Calculated properties

polar Pca2_1 Hf₀.₅Zr₀.₅O₂(001) slab between the (110) faces of two molybdenum electrodes shorted together, 8 cation planes thick, ordered alloy, bcc Mo strained to fit the film, abrupt single-domain model, polarization counted from cubic fluorite, with Pt in place of the metal of the electrode's first plane at its top interface, polarized toward the top interface, at the interface that the polarization points away from by r2SCAN+rVV10 (remark: not checked against measurements; an electrode reconstructed) → out-of-plane separation Δz between the film's outermost cations and the electrode's terminating plane 2.83 Å, intralayer buckling of the electrode's 1st layer 0.25 Å, net Bader charge on the half of the electrode adjacent to the interface 3.51 e/nm², average net charge on the film's outermost oxygen atoms from Bader analysis -1.24 e, largest outward offset of the film's O from its terminal cation layer 1.51 Å
oxidation of the Ge–Si bond in the SiGe cluster model Ge(SiH₃)(OH)F-SiH₃ by H₂O₂ in aqueous solution, extra explicit H2O: 3, etchant: 1 mol/L, reaction type: multistep oxidation by ωB97M-V/SMD//B3LYP-D4 (remark: this method missed its lab check; no saddle was found, so a constrained structure stands in for it) → TS1 electronic energy relative to infinitely separated reactants (Si-O bond forming, 2 H transfers) 24.8 kJ mol⁻¹
Zn-doped zinc-blende BeO (41.7% of cations replaced), fully relaxed, single Be₂₈Zn₂₀O₄₈ SQS by PBEsol (remark: not checked against measurements) → cell parameter a 4.107 Å
HO₂⁻ attack on the Ti-N bond of TiF₃-NHTi(OH)₃ in water, with the O-O bond of HO₂⁻ kept intact (cluster model of an oxidised Ti nitride surface), 3 extra explicit H2O, [etchant] = 1 M, incoming ligand coordinates to the metal first by ωB97M-V/C-PCM//B3LYP-D4 (remark: this method missed its lab check; includes the metal's uptake of water; the metal may hold too few waters; forms with a further bridge, which can be much lower, were left out) → Gibbs free energy of the third intermediate (bond intact, new non-water ligand on the metal) relative to the separated reactants at 25 °C -178.4 kJ mol⁻¹, G(TS4) − G(separated reactants) for Ti-N cleavage at 25 °C -160.8 kJ mol⁻¹, ΔG_PC relative to isolated reactants (T = 25 °C) -237.7 kJ mol⁻¹